Li2AgAl (space group F-43m) by r²SCAN => Ag 4d electron count per atom (filled states) 9.8, occupied Ag 4d band center relative to the Fermi level -5.29 eV, Al 3p electron count per atom (filled states) 2.9, occupied Al 3p band center relative to the Fermi level -2.00 eV
C9H6BrClO (space group P2_1/c) by r2SCAN+rVV10 => Br 4p electron count per atom (filled states) 5.1, bromine 4p band centre (filled states only, valence band top at zero) -1.53 eV, Cl 3p electron count per atom (filled states) 5.1, chlorine 3p band centre (filled states only, valence band top at zero) -2.38 eV
Al3GaMn (space group Imma) by r²SCAN => Mn 3d electron count per atom (filled states) 6.0, occupied Mn 3d band center relative to the Fermi level -2.27 eV, Ga 4s electron count per atom (filled states) 1.2, occupied Ga 4s band center relative to the Fermi level -6.34 eV, Ga 4p electron count per atom (filled states) 2.1, occupied Ga 4p band center relative to the Fermi level -3.94 eV
In3RuSi2Y3 (space group P-62m) by r²SCAN => Y 4d electron count per atom (filled states) 2.1, occupied Y 4d band center relative to the Fermi level -2.37 eV, Ru 4d electron count per atom (filled states) 7.5, occupied Ru 4d band center relative to the Fermi level -1.57 eV, In 5s electron count per atom (filled states) 1.0, occupied In 5s band center relative to the Fermi level -6.20 eV
CaCl6Cs2Ni (space group R-3m) by r2SCAN+U+rVV10 => Cs 5p electron count per atom (filled states) 6.0, cesium 5p band centre (filled states only, valence band top at zero) -6.05 eV, Ni 3d electron count per atom (filled states) 8.2, nickel 3d band centre (filled states only, valence band top at zero) -2.95 eV, Cl 3p electron count per atom (filled states) 5.7, chlorine 3p band centre (filled states only, valence band top at zero) -1.37 eV
LaSSe2 (space group Cmcm) by r2SCAN+rVV10 => La 5d electron count per atom (filled states) 1.9, La 4f electron count per atom (filled states) 0.2, occupied La 4f band center relative to the Fermi level -1.94 eV, Se 4p electron count per atom (filled states) 4.1, occupied Se 4p band center relative to the Fermi level -2.90 eV, S 3p electron count per atom (filled states) 4.7
EuMn2GeN (space group Cmcm) by r²SCAN => Ge 4s electron count per atom (filled states) 1.4, occupied Ge 4s band center relative to the Fermi level -9.12 eV, Ge 4p electron count per atom (filled states) 3.3, occupied Ge 4p band center relative to the Fermi level -2.93 eV, N 2p electron count per atom (filled states) 4.2, occupied N 2p band center relative to the Fermi level -3.62 eV
Ge3La2NiRh4 (space group P-4m2) by r²SCAN => La 5d electron count per atom (filled states) 2.1, occupied La 5d band center relative to the Fermi level -2.72 eV, La 4f electron count per atom (filled states) 0.2, occupied La 4f band center relative to the Fermi level -1.99 eV, Ni 3d electron count per atom (filled states) 8.8, occupied Ni 3d band center relative to the Fermi level -1.73 eV
BiPaTe4 (space group P2/m) by r2SCAN+rVV10 => Bi 6s electron count per atom (filled states) 2.0, bismuth 6s band centre (filled states only, valence band top at zero) -10.34 eV, Bi 6p electron count per atom (filled states) 2.5, Pa 6d electron count per atom (filled states) 2.9, Pa 5f electron count per atom (filled states) 1.7, protactinium 5f band centre (filled states only, valence band top at zero) -0.85 eV
GeHf2Sb3 (space group P-4m2) by r²SCAN => Sb 5s electron count per atom (filled states) 1.5, occupied Sb 5s band center relative to the Fermi level -9.60 eV, Sb 5p electron count per atom (filled states) 3.4, occupied Sb 5p band center relative to the Fermi level -3.20 eV
CaF5W (space group C2/c) by r2SCAN+U => W 5d electron count per atom (filled states) 3.8, tungsten 5d band centre (filled states only, valence band top at zero) -2.66 eV, F 2p electron count per atom (filled states) 5.7, fluorine 2p band centre (filled states only, valence band top at zero) -5.23 eV
C15H23NO (space group C2) by r2SCAN+rVV10 => C 2p electron count per atom (filled states) 2.9, carbon 2p band centre (filled states only, valence band top at zero) -4.55 eV, H 1s electron count per atom (filled states) 0.7, hydrogen 1s band centre (filled states only, valence band top at zero) -4.94 eV, O 2p electron count per atom (filled states) 4.7, oxygen 2p band centre (filled states only, valence band top at zero) -3.79 eV
HfTi2NiPd3As4 (space group Pm) by r²SCAN => Pd 4d electron count per atom (filled states) 9.1, occupied Pd 4d band center relative to the Fermi level -3.98 eV, As 4s electron count per atom (filled states) 1.6, occupied As 4s band center relative to the Fermi level -12.13 eV, As 4p electron count per atom (filled states) 3.8, occupied As 4p band center relative to the Fermi level -4.26 eV
AuBaCeSe2Te (space group Cmcm) by r2SCAN+rVV10 => Ba 5p electron count per atom (filled states) 6.0, barium 5p band centre (filled states only, valence band top at zero) -13.86 eV, Ce 5d electron count per atom (filled states) 1.9, Ce 4f electron count per atom (filled states) 1.3, cerium 4f band centre (filled states only, valence band top at zero) -0.20 eV, Au 5d electron count per atom (filled states) 9.7
GaNaTe2 (space group I4/mcm) by r2SCAN+rVV10 => Ga 4s electron count per atom (filled states) 1.2, gallium 4s band centre (filled states only, valence band top at zero) -6.64 eV, Ga 4p electron count per atom (filled states) 1.9, Te 5s electron count per atom (filled states) 1.7, tellurium 5s band centre (filled states only, valence band top at zero) -10.57 eV, Te 5p electron count per atom (filled states) 4.5
CoFe3O24P6Sb2 (space group R3) by r2SCAN+U => Sb 5p electron count per atom (filled states) 1.3, antimony 5p band centre (filled states only, valence band top at zero) -4.14 eV, P 3p electron count per atom (filled states) 1.0, phosphorus 3p band centre (filled states only, valence band top at zero) -5.07 eV, O 2p electron count per atom (filled states) 5.1, oxygen 2p band centre (filled states only, valence band top at zero) -2.99 eV